Simulation summary

DFT (r2SCAN) gives Sr₂OsN₄ (P2₁/m) a DOS effective mass md* of the conduction band of 1.3 m0, an effective density of states for electrons at T = 300 K of 3.9e+19 cm^-3, a splitting between the lowest and second-lowest conduction bands of 0.71 eV, an effective mass of holes of 3.4 m0, a m*_DOS,h of 5.6 m0 and a VB effective density of states at 300 K of 3.3e+20 cm^-3.

r²SCAN+U predicts that FrCoVF6 (C2/m) has a DOS effective mass md* of the conduction band of 24 m0, an effective density of states for electrons at T = 300 K of 2.9e+21 cm^-3, an energy offset of the next same-spin conduction band of 0.01 eV, a separation between the spin-up and spin-down conduction band minima of 1.27 eV, an effective mass of holes of 5.9 m0 and a m*_DOS,h of 7.7 m0.